| Crystal | Case | Theory | Remark | Result |
|---|---|---|---|---|
| wurtzite Al$_{0.75}$Sc$_{0.25}$N with silicon substituted on 6.25% of cation sites and a compensating cation-vacancy concentration of 2.08% of cation sites | (0001)-oriented film at -3% biaxial strain, single Al$_{32}$Sc$_{12}$Si$_3$N$_{48}$ special quasirandom structure | r2SCAN+rVV10 | not checked against measurements | lattice constant a 3.116 Å; lattice constant c 5.128 Å |
| AlH$_3$I* → AlH$_3$* + I* on the Al-terminated Al$_3$Ti(110) surface | - | rev-vdW-DF2 | this method missed its lab check | activation barrier from the adsorbed reactant 0.27 eV |